Calculated properties

When the aqueous cleavage of the Zr-O bond of Zr(OH)F2-OZr(OH)3 (a cluster model of ZrO2) by HF (3 further explicit waters, etchant at 1 mol/L, a path on which the metal first binds the new group) is calculated with ωB97M-V/SMD//B3LYP-D4 (remark: this method missed its lab check; the metal has fewer neighbors than in many solids, so may react far more easily than its film; the metal may hold too few waters; ωB97M-V's barriers on metals are below measured ones; forms with a further bridge, which can be much lower, were left out), the effective activation Gibbs energy at 25 °C (maximum rise above the lowest preceding minimum, reactants included) is 53.4 kJ mol⁻¹ and the common logarithm of the transition-state theory (TST) rate per bond per second in 1 molar etchant at 25 °C is 3.4.
When aqueous-phase scission of the gallium–antimony bond in Ga(OH)2(H2O)-SbH2 (a molecular model for GaSb) by HBr (3 extra explicit H2O, [preassociated etchant] = 1 M, via initial coordination of the entering group to the metal) is calculated with PBE0-D3(BJ)/SMD//B3LYP-D4 (remark: this method missed its lab check; the metal has fewer neighbors than in many solids, so may react far more easily than its film; the metal may hold too few waters; ωB97M-V's barriers on metals are below measured ones), the effective activation Gibbs energy at 25 °C (maximum rise above the lowest preceding minimum, reactants included) is 100.1 kJ mol⁻¹ and the log10 of the pseudo-first-order Eyring rate constant per bond in s⁻¹ at 25 °C and 1 mol/L preassociated etchant is -4.8.
When aqueous-phase scission of the aluminum–nitrogen bond in Al(OH)2(H2O)-NH2 (a molecular model for AlN) by H3PO4 (3 additional explicit water molecules, 1 M etchant, alternative to the lowest pathway found, incoming group binds to the metal first) is calculated with ωB97M-V/SMD//B3LYP-D4 (remark: this method missed its lab check; the metal has fewer neighbors than in many solids, so may react far more easily than its film; the metal may hold too few waters; ωB97M-V's barriers on metals are below measured ones), the effective activation Gibbs energy at 25 °C (maximum rise above the lowest preceding minimum, reactants included) is 43.4 kJ mol⁻¹.
When the aqueous cleavage of the Al-O bond of Al(OH)2(H2O)-OSi(OH)3 (a cluster model of a silicate of Al) by H2O2 (keeping its O-O bond) (3 further explicit waters, etchant at 1 mol/L, a path on which the metal first binds the new group) is calculated with PBE0-D3(BJ)/SMD//B3LYP-D4 (remark: this method missed its lab check; the metal has fewer neighbors than in many solids, so may react far more easily than its film; the metal may hold too few waters; ωB97M-V's barriers on metals are below measured ones; forms with a further bridge, which can be much lower, were left out), the effective activation Gibbs energy at 25 °C (maximum rise above the lowest preceding minimum, reactants included) is 56.8 kJ mol⁻¹ and the common logarithm of the transition-state theory (TST) rate per bond per second in 1 molar etchant at 25 °C is 2.8.
We ran ωB97M-V/SMD//B3LYP-D4 on the Si-Si bond-breaking attack of HF2⁻(aq) on the SiH(SiH3)2-SiH3 cluster model of silicon (no added explicit waters, c(etchant) = 1 mol dm⁻³, alternative associative mechanism, the lowest path found being another) (remark: this method missed its lab check; with so few waters the barrier may be far off) and found that its effective activation Gibbs energy at 25 °C (maximum rise above the lowest preceding minimum, reactants included) is 88.5 kJ mol⁻¹.
We ran ωB97M-V/C-PCM//B3LYP-D4 on the aqueous cleavage of the Si-Si bond of SiH(OH)-SiH2 in the ring SiH(OH)(SiH2)5 (a cluster model of amorphous silicon) by water (3 additional explicit water molecules, pure water, direct pathway without an adduct) (remark: this method missed its lab check) and found that its effective activation Gibbs energy at 25 °C (maximum rise above the lowest preceding minimum, reactants included) is 101.7 kJ mol⁻¹ and its log10 k (Eyring, per bond, k in s⁻¹, 25 °C, pure water) is -5.0.
We ran DLPNO-CCSD(T)/CBS//B3LYP-D4 plus ωB97M-V/SMD solvation on GeH3–SiH3 + H3O⁺(aq) (Ge–Si acid hydrolysis, SiGe cluster model) (3 additional explicit water molecules, 1 M etchant, direct pathway without adduct formation) (remark: this method missed its lab check; ωB97M-V's barriers for Ge and SiGe are far above those from measured etch rates) and found that its effective activation Gibbs energy at 25 °C (maximum rise above the lowest preceding minimum, reactants included) is 215.3 kJ mol⁻¹ and its common logarithm of the transition-state theory (TST) rate per bond per second in 1 molar etchant at 25 °C is -24.9.
We ran r2SCAN-D4/SMD//B3LYP-D4 on the aqueous cleavage of the Sc-O bond of Sc(OH)2(H2O)-OSi(OH)3 (a cluster model of a silicate of Sc) by HF2⁻ (3 further explicit waters, etchant at 1 mol/L, a path on which the metal first binds the new group) (remark: this method missed its lab check; the metal has fewer neighbors than in many solids, so may react far more easily than its film; the metal may hold too few waters; ωB97M-V's barriers on metals are below measured ones; forms with a further bridge, which can be much lower, were left out) and found that its effective activation Gibbs energy at 25 °C (maximum rise above the lowest preceding minimum, reactants included) is 39.1 kJ mol⁻¹ and its common logarithm of the transition-state theory (TST) rate per bond per second in 1 molar etchant at 25 °C is 5.9.
We ran r2SCAN-D4/SMD//B3LYP-D4 on the aqueous cleavage of the Si-Ge bond of SiH2-Ge on an edge of a ten-atom cage cut from silicon and capped with H, as on a (100) face, with Si elsewhere (a cluster model of SiGe) by HF (microsolvated by 3 extra waters, 1 mol/L etchant, associative route) (remark: this method missed its lab check; rough, as its top isn't a saddle; ωB97M-V's barriers for Ge and SiGe are far above those from measured etch rates) and found that its effective activation Gibbs energy at 25 °C (maximum rise above the lowest preceding minimum, reactants included) is 95.4 kJ mol⁻¹ and its common logarithm of the transition-state theory (TST) rate per bond per second in 1 molar etchant at 25 °C is -3.9.
We ran ωB97M-V/SMD//B3LYP-D4 on the breaking of the Sc-O bond by HCl(aq) in scandium silicate modeled as the cluster Sc(OH)2(H2O)-OSi(OH)3 (3 extra explicit H2O, [preassociated etchant] = 1 M, via initial coordination of the entering group to the metal) (remark: this method missed its lab check; the metal has fewer neighbors than in many solids, so may react far more easily than its film; the metal may hold too few waters; ωB97M-V's barriers on metals are below measured ones; forms with a further bridge, which can be much lower, were left out) and found that its effective activation Gibbs energy at 25 °C (maximum rise above the lowest preceding minimum, reactants included) is 59.7 kJ mol⁻¹ and its log10 of the pseudo-first-order Eyring rate constant per bond in s⁻¹ at 25 °C and 1 mol/L preassociated etchant is 2.3.
When aqueous-phase Si–N bond cleavage by H2O in the silicon nitride model cluster Si(NH2)3-NH2 (+2 explicit H2O, pure H2O, associative, not the lowest path found) is calculated with ωB97M-V/SMD//B3LYP-D4 (remark: this method missed its lab check; ωB97M-V's Si-N barriers are far below those from measured etch rates), the effective activation Gibbs energy at 25 °C (maximum rise above the lowest preceding minimum, reactants included) is 80.3 kJ mol⁻¹.
When Si–C bond cleavage in the low-k organosilicate cluster model Si(OH)2F–CH3 by two HF molecules in aqueous solution (3 further explicit H2O molecules, [etchant] 1 M, preassociated, second alternative path, associative pathway) is calculated with ωB97M-V/C-PCM//B3LYP-D4 (remark: this method missed its lab check), the effective activation Gibbs energy at 25 °C (maximum rise above the lowest preceding minimum, reactants included) is 161.7 kJ mol⁻¹.